First-principles data

- ZrTi2N3 (P-3m1), at 7.5 GPa: DFT (LDA) cell volume per atom 9.7 Å^3/atom
- Sc2GeSiO7 (Cm): SevenNet-l3i5 (machine-learned potential) cell volume per atom 12.3 Å^3/atom